DFT results

1. bare Co(0001), B atom (in B2H5; bonded to 4 H and B) of the adsorbed product of the step B2H6 → H* + B2H5* (B2H6 dissociates at its B-H bond), coverage 1.19 per nm²: r2SCAN on r2SCAN+rVV10 geometries (remark: the product may have lower forms) Bader atomic charge q(B) in the electronic ground state 1.77 e, Bader atomic charge q(B) in the core-hole final state, hole charge counted -0.27 e, Bader electron gain ΔN of the adsorbate in response to core ionization (overestimates the transferred charge) 0.79
2. V2N in P-31m, B_i defect, minimum-energy B site, neighbors: 6 V and 1 N, with N dislodged from host lattice sites: r²SCAN net Bader charge of boron -1.47 e, boron atomic volume V from Bader partitioning 10.5 Å^3
3. CoSi in P213, B trapped at a vacancy of Si, B next to 7 Co and 6 Si: r²SCAN net Bader charge of boron -0.17 e, boron atomic volume V from Bader partitioning 8.5 Å^3
4. Ti2AlN in P63/mmc, B_i migration, at the top of the highest barrier on the 3D diffusion pathway, 2 N neighboring B: r²SCAN net Bader charge of boron 0.89 e, boron atomic volume V from Bader partitioning 4.9 Å^3